Calculated properties

## Au4VHf [P4/mmm]
r2SCAN results
nearest-neighbour Au–Au distance: 2.77 Å
NN V–Au separation: 2.84 Å
NN Hf–Au separation: 2.88 Å

## RuAuF6 [C2/m]
r²SCAN+rVV10 results
formation energy from the elements: -1.60 eV atom⁻¹

## TlRhS2O8 [C2/m]
r2SCAN results
3p-projected electron count per S site in the occupied bands: 1.2
occupied S 3p band center relative to the valence band maximum: -7.49 eV
2p-projected electron count per O site in the occupied bands: 4.8
occupied O 2p band center relative to the valence band maximum: -4.34 eV

## EuNaCs2Cl6 [Fm-3m]
r²SCAN+rVV10 results
NN Eu–Cl separation: 2.67 Å
NN Na–Cl separation: 2.70 Å
NN Cs–Cl separation: 3.79 Å

## Y2Si3O3N4 melilite
r2SCAN results
NN Si–O separation: 1.64 Å
NN Si–N separation: 1.69 Å
NN Y–N separation: 2.39 Å

## Cu3K3P2 [R-3m]
r²SCAN + SOC results
spin splitting ΔE_VB: 0.00 meV
valence-band linear Rashba/Dresselhaus spin-splitting coefficient: 0.00 eV Å
conduction-electron spin splitting: 0.00 meV
CB spin-splitting coefficient α: 0.00 eV Å

## RhRuZrSc [F-43m]
r2SCAN results
interband ε_2 at 3 eV: 12
interband ε_2 at 5 eV: 14

## Ba3AlB3O9 [R-3]
r2SCAN results
formation energy from the elements: -3.04 eV atom⁻¹